First-principles data

r2SCAN with semicore states run on amorphous oxide with a metal composition of In:Ga:Zn = 1:4:1, O atom (bonded to 2 Ga and 1 Zn at 1.81 to 1.94 Å) (the lower in coupling of 2 such), melt-quench model no. 4, without defects (remark: such values missed their lab check; a learned potential made the glass) finished: ¹⁷O quadrupole coupling C_Q (eQV_zz/h) = 4.86 MHz
DFT (PBEsol) run on uncovered (100) face of copper, band of the antisymmetric N-C stretch of CH3 bonded to N (mixed with the rock of CH3 bonded to N; one mode per cell) at the reacting site after the step SiMe3(NMe2) → SiMe3* + NMe2*, cell area 1.0 nm² (remark: the product may have lower forms) finished: mean internuclear distance r of the bonds taking part in the stretch = 1.458 angstrom
RPBE//r2SCAN+rVV10 run on bulk crystalline ScF3 in Pm-3m, etch reaction ScF3(s) + Hacnac(g) → ScF2(acnac)(g) + HF(g) (acnac = 4-iminopent-2-en-2-olate) (remark: only r2SCAN+rVV10 has a lab check's verdict) finished: ΔE_rxn per atom removed (overall reaction) = 2.11 eV
rev-vdW-DF2 run on Co(CH3N(CH3)CH2CHN(CH3)CH3)Cl2(ad) → CoCl2(ad) + CH3N(CH3)CH2CHN(CH3)CH3(ad) on CoSi2(111) (Si-terminated) finished: Co-N separation at the saddle point for the dissociating bond = 3.53 angstrom, magnitude of the TS imaginary frequency with the slab atoms held fixed = 105 1/cm, net Bader charge of the adsorbate at the transition state = -1.45 e, ZPE correction to the forward barrier = -0.06 eV
HSE06 hybrid DFT run on O interstitial near the Al2O3/Al0.25Ga0.75N(0001) interface, 5.9 Å into the Al0.25Ga0.75N from interface 1, the Ga face, (0001), of Al0.25Ga0.75N against Al2O3, bonded to 1 Al + 3 Ga at charge +2, bonded to 1 Al + 2 Ga at charge -2 (remark: one site in one model; the defect moves or rebonds away from this site) finished: M_tot (spin) for charge state +1 = 1 μB, nearest-neighbour distance of the O atom (O–Al), q = +1 = 1.855 angstrom, IAO partial charge on O (charge state +1) = -0.75 e, Hirshfeld spin on the main spin-bearing atom, N, q = +1 = 0.57 μB
RPBE//r2SCAN+rVV10 run on β-ZrF4(100) with one additional formula unit of ZrF4, ligand transfer F* + TiCl4 → Cl* + TiFCl3, which hands Cl to the added Zr atom (originally bonded to 6 F; already with 2 Cl in place of as many F), 1.54 nm² surface cell (remark: r2SCAN+rVV10 missed its lab check on barriers; no saddle was found; other bonds change too) finished: activation energy from the adsorbed state = -0.80 eV, overall barrier including desorption (largest rise from any state to a later one) = 1.05 eV
DFT (PBEsol) run on RhSi in P213, B20 structure, in tension along [110], other stresses relaxed (remark: the same calculation in r2SCAN missed its lab check) finished: theoretical tensile strength, taken at the first true-stress peak = 18.0 GPa
r2SCAN meta-GGA run on amorphous oxide with a metal composition of In:Ga:Zn = 10:1:1, O atom (neighbours Ga at 1.85 Å (which has 4 O), Zn at 2.09 Å (5 O), In at 2.10 Å (4 O); 3.0 Å from the defect) at an O vacancy holding one H (charge +1; as H on metal; the missing O was bonded to 3 In and 1 Ga; nearest metals Ga at 1.9 Å, In at 2.3 Å, In at 2.5 Å, In at 2.8 Å and In at 3.5 Å) (remark: not checked against measurements; a learned potential made the glass; without the cell's charged background, about 0.2 eV higher per unit of positive charge; with the core hole its sign may differ) finished: O 1s binding energy shift in the initial-state approximation, relative to the O mean in the pristine film = 0.53 eV, change in the atom's initial-state O 1s binding energy on introducing the defect = 0.37 eV